Compound	Case	Functional	Remark	Zinc-67 quadrupolar coupling C_Q [MHz]
amorphous InGaZnO4 generated with a cooling rate of 3 K/ps	Zn atom (bonded to 5 O; 2.83 Å from the defect) at an O vacancy (charge +2; the missing O was bonded to 1 In, 1 Ga and 1 Zn; nearest metals Zn at 2.3 Å, Zn at 2.8 Å, Ga at 3.0 Å, Ga at 3.0 Å and In at 3.2 Å)	HSE06 on r²SCAN geometries	such values missed their lab check; a learned potential made the glass	11.9